DFT results

rhombohedral TiBi2FeO6 [R3] | PBEsol | transverse sound velocity vt of the polycrystalline aggregate 1.840 km s⁻¹ | θD from elastic constants 267.6 K
HfTiO4 [Pm] | r2SCAN | transverse sound velocity vt of the polycrystalline aggregate 3.430 km s⁻¹ | θD from elastic constants 526.0 K
Cr13CoIr2 [P4/mmm], on the lattice of Fe13CoIr2 | r2SCAN (remark: doubtful) | transverse sound velocity vt of the polycrystalline aggregate 3.737 km s⁻¹ | θD from elastic constants 535.7 K
orthorhombic CdZn3S2Se2 [Pmm2] | HSE12s | transverse sound velocity vt of the polycrystalline aggregate 2.379 km s⁻¹ | θD from elastic constants 279.5 K